First-principles data

Formula	Symmetry	System	Method	Remark	Result	observed
B2 ZrRu	-	-	PBEsol	-	DOS within ~0.2 eV of EF 0.309 states/eV per atom; Fermi velocity averaged over the Fermi surface 6.137 10⁵ m/s	-
hexagonal WTiO4	P-6m2, no. 187	on the lattice of WMoO4	PBE+U	doubtful	DOS within ~0.2 eV of EF 0.121 states/eV per atom	-
rhombohedral gallium antimonide	R-3m, no. 166	at 2 GPa	PBEsol	-	DOS within ~0.2 eV of EF 0.502 states/eV per atom; Fermi velocity averaged over the Fermi surface 13.30 10⁵ m/s; elastic stiffness c11 84.04 GPa; elastic stiffness c12 65.38 GPa; elastic stiffness c13 53.82 GPa; elastic stiffness c33 89.92 GPa	-
rhombohedral TiCu	R-3m, no. 166	on the lattice of TiAl	PBEsol	-	DOS within ~0.2 eV of EF 1.555 states/eV per atom	-
ferrous bromide	-	nanosheet, on the lattice of FeCl2	PBEsol	-	DOS within ~0.2 eV of EF 0.782 states/eV per atom; spin polarization near EF -100 %; maximum local spin moment 3.465 Bohr magnetons	-
rock-salt yttrium monotelluride	-	-	PBEsol+SOC	-	DOS within ~0.2 eV of EF 0.583 states/eV per atom; Fermi velocity averaged over the Fermi surface 7.720 10⁵ m/s	-
tetragonal chromium mononitride	I4/mmm, no. 139	-	PBE	-	DOS within ~0.2 eV of EF 0.623 states/eV per atom; Fermi velocity averaged over the Fermi surface 3.192 10⁵ m/s	-
BC2O	Pmm2	on the lattice of BC2N	revPBE	-	DOS within ~0.2 eV of EF 0.212 states/eV per atom; Fermi velocity averaged over the Fermi surface 5.609 10⁵ m/s	-
hexagonal BiVS4	P-6m2, no. 187	+0.8% uniaxial strain along [11-20]	PBE+D3(BJ)	-	DOS within ~0.2 eV of EF 0.689 states/eV per atom; spin polarization near EF -19.63 %; maximum local spin moment 0.850 Bohr magnetons; strain-induced change in total energy 0.400 meV/atom; uniaxial stress (tension positive) 0.664 GPa	-
TiSnSSe3	-	nanosheet	r²SCAN	-	DOS within ~0.2 eV of EF 0.178 states/eV per atom	-
NbC	P63/mmc	on the lattice of NbN	PBE	-	DOS within ~0.2 eV of EF 0.546 states/eV per atom; Fermi velocity averaged over the Fermi surface 4.294 10⁵ m/s; isotropic shear modulus μ (Hill approximation) 135.5 GPa; Young's modulus (Voigt–Reuss–Hill average) 360.5 GPa; elastic stiffness c11 621.4 GPa; elastic stiffness c12 238.6 GPa	unstrained NbC (B1, Fm-3m): shear modulus = 188 GPa (300 K); unstrained NbC (Fm-3m): Young's modulus = 580 GPa
InBi	F-43m	-2.4% biaxial strain in the (110) plane, other dimensions held	PBE	doubtful	DOS within ~0.2 eV of EF 0.099 states/eV per atom	-
rhombohedral SnSb2Se2Te2	R-3m, no. 166	-	r²SCAN	-	DOS within ~0.2 eV of EF 0.296 states/eV per atom	-
HfNbO4	Cmmm	-	PBE	-	DOS within ~0.2 eV of EF 0.490 states/eV per atom; structural energy difference relative to the R-3m form -108.5 meV/atom	-
hexagonal CuCo3	P-6m2, no. 187	-	PBE	-	DOS within ~0.2 eV of EF 1.032 states/eV per atom; Fermi velocity averaged over the Fermi surface 2.746 10⁵ m/s; spin polarization near EF -67.75 %; maximum local spin moment 1.610 Bohr magnetons	-
tetragonal Sc2ZnSi	P4/mmm, no. 123	at 1.5 GPa	LDA	-	DOS within ~0.2 eV of EF 0.634 states/eV per atom; Fermi velocity averaged over the Fermi surface 2.891 10⁵ m/s	-
rhombohedral Mn2NiAgSb2	R3m, no. 160	on the lattice of Mn2NiCuSb2	PBEsol	-	DOS within ~0.2 eV of EF 0.377 states/eV per atom; spin polarization near EF -4.43 %; maximum local spin moment 3.696 Bohr magnetons	-
orthorhombic HfZrNb2N4	Pmm2, no. 25	+2% biaxial strain in the (001) plane	optB88-vdW	-	DOS within ~0.2 eV of EF 0.436 states/eV per atom	-
fluorite-type PtIn2	-	+2% biaxial strain in the (001) plane, other dimensions held	PBE	-	DOS within ~0.2 eV of EF 0.419 states/eV per atom; Fermi velocity averaged over the Fermi surface 10.53 10⁵ m/s; strain-induced change in total energy 10.62 meV/atom; average in-plane stress (σxx + σyy)/2 (tensile > 0) 3.548 GPa	-
rhombohedral Zr2V3N5	R-3m, no. 166	-	PBEsol	-	DOS within ~0.2 eV of EF 0.660 states/eV per atom; maximum local spin moment 0.000 Bohr magnetons	-
tetragonal Mo4FeCoB4	P4/m, no. 83	+1% biaxial strain in the (110) plane	PBE	-	DOS within ~0.2 eV of EF 0.577 states/eV per atom; spin polarization near EF -17.50 %; maximum local spin moment 1.844 Bohr magnetons; strain-induced change in total energy 3.470 meV/atom; average in-plane stress (σxx + σyy)/2 (tensile > 0) 5.534 GPa	-
W3Ta	P2/m	-	WC	-	DOS within ~0.2 eV of EF 0.358 states/eV per atom; Fermi velocity averaged over the Fermi surface 7.549 10⁵ m/s	-
antiperovskite La3InN	Pm-3m, no. 221	-3% biaxial strain in the (001) plane	LDA	-	DOS within ~0.2 eV of EF 0.525 states/eV per atom	-
MoP	P-6m2	-	PBEsol	-	DOS within ~0.2 eV of EF 0.392 states/eV per atom; Fermi velocity averaged over the Fermi surface 6.197 10⁵ m/s	-